amorphous HfO2 surface bearing 6.7 OH groups per nm², reaction O-H* + MoCp2H2 → O-MoH(C5H5)2* + H2 (MoCp2H2 = bis(cyclopentadienyl)dihydridomolybdenum), 1.19 nm² cell, gas at 10 Pa | transition-state theory on rev-vdW-DF2//r2SCAN+rVV10 (remark: this method missed its lab check on sticking probabilities; one patch of a glass that a learned potential made; with estimated vibrations) | log10 of the net rate per site in s⁻¹, ignoring competing reactions (150 °C) -11.3 | log10 of the net rate per site in s⁻¹, ignoring competing reactions (250 °C) -9.2 | log10 of the net rate per site in s⁻¹, ignoring competing reactions (350 °C) -7.7 | log10 of the net rate per site in s⁻¹, ignoring competing reactions (450 °C) -6.6
clean W(110) surface, dimethylbis(methylcyclopentadienyl)hafnium adsorbed on a full inhibitor layer of butanethiol (bound by BuSH → C4H9S* + ½ H2; 6.1 per nm²), less one molecule per cell,, 1.48 nm² cell | transition-state theory on r2SCAN+rVV10 (remark: not checked against measurements; the reference layer relaxed to a lower form; with estimated vibrations) | log10 of the rate constant of molecular desorption in s⁻¹ (150 °C) 11.9
clean Ru(0001) surface, reaction NiCp2 → Ni(C5H5)* + C5H5* (NiCp2 = bis(cyclopentadienyl)nickel) at a full inhibitor layer of aniline (bound by aniline → C6H6N* + ½ H2; 1.9 per nm²), less one molecule per cell,, 1.57 nm² cell, gas at 10 Pa | transition-state theory on optB88-vdW//r2SCAN+rVV10 (remark: not checked against measurements; a higher saddle may lie on the way; from a constrained structure, not a true saddle; with estimated vibrations) | log10 of the net rate per site in s⁻¹, ignoring competing reactions (150 °C) 4.3 | log10 of the net rate per site in s⁻¹, ignoring competing reactions (250 °C) 4.2 | log10 of the net rate per site in s⁻¹, ignoring competing reactions (350 °C) 4.2
clean TiN(100) surface, reaction [C6H6N]* + Mo(MeCp)(CO)2(NO) → [C6H6N]Mo(MeCp)(CO)(NO)* + CO (Mo(MeCp)(CO)2(NO) = dicarbonyl(methylcyclopentadienyl)(nitrosyl)molybdenum) at a full inhibitor layer of aniline (bound by aniline → C6H6N* + ½ H2; 4.5 per nm²), less one molecule per cell,, 1.78 nm² cell | optB88-vdW//r2SCAN+rVV10 (remark: not checked against measurements; from a constrained structure, not a true saddle; its electronic state is in doubt) | activation barrier (from the adsorbed state) 1.68 eV
bare Cu(111), reaction CoCp(CO)2 → Co(C5H5)(CO)* + CO* (CoCp(CO)2 = dicarbonyl(cyclopentadienyl)cobalt) at a full inhibitor layer of acetylacetone (enol) (bound by Hacac → C5H7O2* + ½ H2; 2.7 per nm²), 1.48 nm² cell, gas at 10 Pa | transition-state theory on optB88-vdW//r2SCAN+rVV10 (remark: not checked against measurements; a higher saddle may lie on the way; the inhibitors move aside, over an unknown barrier; the product can fall back, so it assumes a further step that takes 1 s; with estimated vibrations) | log10 of the net rate per site in s⁻¹, ignoring competing reactions (150 °C) -7.8 | log10 of the net rate per site in s⁻¹, ignoring competing reactions (250 °C) -8.9 | log10 of the net rate per site in s⁻¹, ignoring competing reactions (350 °C) -9.6
amorphous SiO2 with 4.1 OH per nm², reaction [C10H22Si]H* + RuO4 → [C10H22Si]ORuO2(OH)* at a full inhibitor layer of (dimethylamino)dimethyl(octyl)silane (bound by SiMe2(nOct)(NMe2) + H* → SiC10H23* + C2H7N; 2.8 per nm²), less one molecule per cell,, 1.45 nm² cell | HSE06-D3(BJ)//r2SCAN+rVV10 (remark: not checked against measurements; one patch of a glass that a learned potential made; the reference layer relaxed to a lower form; the slab has a lower form) | reaction energy (from the separated reactants to the adsorbed products) -1.92 eV